Calculated properties

With rev-vdW-DF2, we obtain for the surface step CpIr(cod)* → CpIr(cyclo[CCH2CH2CHCHCH2CH2CH])* + H* on the Ir(211) surface (cod: 1,5-cyclooctadiene) (remark: this method puts whole depositions too far uphill; an adsorbate's ring lies on the surface, and has nearly left its metal) an energy of reaction with all species adsorbed separately of -1.39 eV.
Calculations on sulfur replacing oxygen in MgAl2O4 spinel (Fd-3m, #227) with r2SCAN with HSE06 band edges (remark: the host's gap may be too narrow) yield a trap level Et − Ev (2+/+) of 1.36 eV, a trap depth Ec − Et (2+/+) of 5.82 eV, a trap level Et − Ev (+/0) of 1.74 eV and a trap depth Ec − Et (+/0) of 5.44 eV.
Calculations on rutile-type TiO2 with 1 Sr and 2 Ta substituted on the Ti sublattice per 16-formula-unit cell (lowest arrangement found, stress-free, space group P1, the ideal rutile cell's axes a ≤ b, single domain at 0 K and fixed strain) with r2SCAN+rVV10 with PBEsol's Born charges and ε∞ (remark: this method missed its lab check; the rutile cell can't hold a distortion that may lower it; the field probably drives it into or near another form; the cell is polar, so this may be a frozen ferroelectric's response; undoped rutile TiO2 comes out much too soft) yield an effective dielectric constant along the c axis over a ±1 MV/cm field range of 281, an induced polarization at 1 MV/cm in the stiffer direction along the c axis of 15.26 μC/cm², a dielectric energy density at 1 MV/cm along the stiffer of the ±c directions of 7.52 J/cm³, a field-induced polarization at 1 MV/cm along c (softer field polarity) of 34.24 μC/cm² and a dielectric energy storage density at 1 MV/cm along the more polarizable of the +c and −c directions of 22.78 J/cm³.
Calculations on a shorted capacitor of wurtzite Al0.86B0.14N (0001) between MoSi2(110) electrodes (8 cation planes thick, ordered alloy with zigzag chains of the rarer cation, tetragonal MoSi2 strained to fit the film, abrupt single-domain model, at the interface that the polarization points away from) with r2SCAN+rVV10 (remark: not checked against measurements; an electrode reconstructed) yield a distance between the film's outermost cation plane and the first electrode plane of 2.59 Å, a buckling of the interfacial electrode plane of 0.76 Å, an electrode Bader charge (half nearest the interface) of 5.08 e/nm², a mean QTAIM charge of the outermost N atoms in the film of -2.24 e and a height of the film's outermost N atom relative to its last cation plane of 0.75 Å.
Calculations on wurtzite ZnO with Li on 8.33% of the cation sites and compensating vacancies on 4.17% of the O sites (stress-free, one quasi-random Zn44Li4O46 cell, uniform polarization reversal through the layered hexagonal structure) with PBEsol (remark: not checked against measurements) yield a ferroelectric switching energy barrier of 94.6 meV per formula unit, a ΔE between final and initial polarization states, E_final − E_initial, with dopants kept on their original sites of 14.6 meV per formula unit and a switched charge density along c divided by two (Ps) of 81.5 μC/cm².
With r2SCAN with semicore states, we obtain for an O atom (bonded to 1 Ga and 2 Zn at 1.85 to 1.98 Å) in amorphous gallium zinc oxide with an atomic Ga:Zn ratio of 1:5 (defect-free, quenched sample 3) (remark: such values missed their lab check; a learned potential made the glass) a nuclear quadrupole coupling constant C_Q of ¹⁷O of 4.91 MHz.
Calculations on a Zn atom (bonded to 5 O; 3.28 Å from the defect) at an O vacancy holding one H (charge +1; as H on metal; the missing O was bonded to 4 Zn; nearest metals Zn at 1.9 Å, Zn at 1.9 Å, Zn at 2.4 Å, Zn at 3.1 Å and Zn at 3.2 Å) in amorphous indium zinc oxide with an atomic In:Zn ratio of 1:2 with r²SCAN (remark: such values missed their lab check; a learned potential made the glass) yield a C_Q(⁶⁷Zn) of 13.7 MHz and an asymmetry parameter η of the electric field gradient tensor of 0.83.
Calculations on an O atom (bonded to 3 Hf at 1.99 to 2.27 Å; 3.3 Å from the defect's centre; 4.3 Å into the amorphous Hf0.5Zr0.5O2 from the interface) at interstitial H (charge -2; spin moment 1 μB; 4.5 Å into the amorphous Hf0.5Zr0.5O2 from the interface) in a stack of amorphous Hf0.5Zr0.5O2 on amorphous SiO2 with PBEsol ΔSCF on HSE06 geometries (remark: atoms' shifts narrowly missed their lab check; one small model of the interface; includes a wider rearrangement of the stack) yield an initial-state component of the O 1s CLS vs. the same atom in the defect-free cell of -0.27 eV and a final-state term of ΔEB(O 1s) relative to the same atom in the defect-free model of -0.01 eV.